DFT results

[DFT (r2SCAN)] Ba3BiN (P63/mmc): rigidity modulus = 14 GPa, Young's modulus E = 36 GPa
[r2SCAN+rVV10] Sc2GeSe (I41/amd), (001) surface: vacuum work function = 4.2 eV
[DFT (r2SCAN)] orthorhombic Fe₃Ir₅ (Cmmm): largest atomic magnetic moment = 3.24 μ_B, magnetization = 0.00 T, magnitude of the spin polarization at the Fermi level = 0.00 %, magnetic energy difference ΔE = E_other − EFM (lowest-energy other order) = -130 meV per magnetic atom
[r2SCAN (on a learned potential's structures, which DFT didn't relax again where its forces were small, with any size correction from that potential's own relaxations)] monoclinic SnGeO₄ (P2₁/c), ion: O, by: vacancy, directions: 1: diffusion barrier of oxygen vacancies along the easiest route = 0.71 eV
[r2SCAN+rVV10] tetragonal Nb₃Ge (P4₂/n): rigidity modulus = 71 GPa, Young's modulus E = 190 GPa
[DFT (r2SCAN)] trigonal YHf₂N₃ (P-3m1): γ (most stable face and termination, N-rich limit) = 1.54 J/m^2, WF of the most easily formed facet in its most stable termination at the nitrogen-rich chemical potential limit = 1.77 eV
[DFT (r2SCAN)] cubic Mo₂₄GaSi₇ (Im-3): density = 9.11 g cm⁻³, energy above the convex hull of competing phases = -2 meV/atom, cohesion energy = 5.65 eV/atom, N(EF) = 0.45 per eV per atom
[DD-RSH-CAM with spin-orbit coupling] AgZn3InS5 (P1): computed Eg^dir − Eg (DD-RSH-CAM) = 0.00 eV